Calculated properties

vdW-DF-cx gives Ba2TiRuO6 in No. 123 an E_f of -2.81 eV/atom.